DFT results

Sr2TiO4 (P21/c) by r²SCAN => field gradient Vzz (Ti) 3.24 ×10²¹ V/m², field gradient's asymmetry (Ti) 0.30, quadrupole coupling size (Ti) 19.3 MHz, highest NQR line (Ti) 4.11 MHz